{"formula": "gaseous Mn(EtCp)(OH)⁺", "case": "quintet, cation of: (ethylcyclopentadienyl)(hydroxo)manganese", "xc": "ωB97X-D3(BJ)", "Hirshfeld partial charge on manganese [e]": 0.54, "total Hirshfeld charge of the C2H5C5H4 fragment [e]": 0.61, "hydroxo ligand Hirshfeld charge q(OH) [e]": -0.16, "Hirshfeld spin density on Mn": 4.04, "Hirshfeld spin population on the ethyl-Cp ligand": -0.22, "Hirshfeld spin population on the hydroxo ligand": 0.18}